amorphous SiO$_{2}$ with 4.1 OH/nm², reaction O-[C10H23Si]* + HfCp(NMe2)3 → O-Hf(C5H5)(NMe2)2* + [C10H23Si]NMe2 (HfCp(NMe2)3 = (cyclopentadienyl)tris(dimethylamido)hafnium) at a full inhibitor layer of (dimethylamino)dimethyl(octyl)silane (bound by SiMe2(nOct)(NMe2) + H* → SiC10H23* + C2H7N; 2.8 per nm²), simulation cell cross-section 1.45 nm² by rev-vdW-DF2//r2SCAN+rVV10 (remark: not checked against measurements; a higher saddle may lie on the way; an unconfirmed saddle; one patch of a glass that a learned potential made; the slab has a lower form) -> ΔE$_{TS}$ (vs. separated reactants) 2.84 eV, ΔE‡ (from the adsorbed state) 3.84 eV
bare Cu(111), reaction [C4H7O2]* + Ru(tmm)(CO)3 → [C4H7O2]Ru(tmm)(CO)2* + CO (Ru(tmm)(CO)3 = tricarbonyl(trimethylenemethane)ruthenium) at a full inhibitor layer of butanoic acid (bound by nPrCOOH → C4H7O2* + ½ H2; 6.1 per nm²), less one molecule per cell,, 1.48 nm² cell by optB88-vdW//r2SCAN+rVV10 (remark: not checked against measurements; an unconfirmed saddle) -> ΔE$_{TS}$ (vs. separated reactants) 1.80 eV, ΔE‡ (from the adsorbed state) 2.34 eV
bare amorphous HfO2, reaction Ru(tmm)(CO)3 → Ru(tmm)(CO)2* + CO (Ru(tmm)(CO)3 = tricarbonyl(trimethylenemethane)ruthenium), 1.19 nm² cell by rev-vdW-DF2//r2SCAN+rVV10 (remark: r2SCAN+rVV10 missed its lab check on barriers; one patch of a glass that a learned potential made) -> ΔE$_{TS}$ (vs. separated reactants) 0.43 eV
pristine Ru(0001), reaction Ta(NtBu)(NMe2)3 → C10H26N4Ta* + H* (by C-H scission; Ta(NtBu)(NMe2)3 = (tert-butylimido)tris(dimethylamido)tantalum) at a full inhibitor layer of butanethiol (bound by BuSH → C4H9S* + ½ H2; 5.7 per nm²), less one molecule per cell,, simulation cell cross-section 1.57 nm² by r2SCAN+rVV10 (remark: not checked against measurements; an unconfirmed saddle) -> ΔE$_{TS}$ (vs. separated reactants) 1.50 eV, ΔE‡ (from the adsorbed state) 2.28 eV, ΔE$_{TS}$ = E$_{TS}$(with inhibitor) − E$_{TS}$(without inhibitor), best site on each surface 5.09 eV
pristine W(110), reaction C3H7O* + H2 → iPrOH + H* at a full inhibitor layer of isopropanol (bound by iPrOH → C3H7O* + ½ H2; 4.0 per nm²), simulation cell cross-section 1.48 nm² by optB88-vdW//r2SCAN+rVV10 (remark: r2SCAN+rVV10 missed its lab check on layers' densities and losses; a barrierless path may exist; a higher saddle may lie on the way) -> ΔE$_{TS}$ (vs. separated reactants) 0.52 eV, highest energy barrier from a minimum lying on the path itself 1.69 eV
bare TiN(100), reaction ZrCp(NMe2)3 → Zr(C5H5)(NMe2)2* + NMe2* (ZrCp(NMe2)3 = (cyclopentadienyl)tris(dimethylamido)zirconium) at a full inhibitor layer of aniline (bound by aniline → C6H6N* + ½ H2; 4.5 per nm²), less one molecule per cell,, 1.78 nm² cell by rev-vdW-DF2//r2SCAN+rVV10 (remark: not checked against measurements) -> ΔE$_{TS}$ (vs. separated reactants) 1.29 eV, ΔE‡ (from the adsorbed state) 1.99 eV, ΔE$_{TS}$ = E$_{TS}$(with inhibitor) − E$_{TS}$(without inhibitor), best site on each surface 2.42 eV, ΔE$_{r}$ for forming the adsorbed products from the non-interacting reactants -0.39 eV